First-principles data

| formula | space group | case | theory | result |
|---|---|---|---|---|
| Cu2Al3 | P-3m1 | Be substituting for Al (6-fold site), 1 in 18 | r2SCAN | lattice parameter a 4.085 angstrom; unit-cell parameter c 4.958 angstrom; ⟨dNN⟩ (dopant site, 6-fold coordination) 2.413 angstrom; change in average atomic volume -1.500 % |
| La2Ir3CuP4 | P-4m2 | neutral B interstitial, 30-atom cell | rVV10 | DOS within ~0.4 eV of EF 0.362 states/eV per atom |
| K2YBiS4 | P2/m | Sb incorporated on the Bi sublattice (Sb_Bi), substitution level 1/4 | r2SCAN | lattice parameter a 7.097 angstrom; b-axis lattice constant 4.071 angstrom; unit-cell parameter c 7.687 angstrom; ⟨dNN⟩ (dopant site, 6-fold coordination) 2.785 angstrom; change in average atomic volume -0.548 % |
| Hf3Ti7Ga3Sb3 | P-62m | neutral Sb-on-Hf antisite, 32-atom cell, from the pure elements | PET-OMAD-S (machine-learned potential) | formation enthalpy 2.02 eV |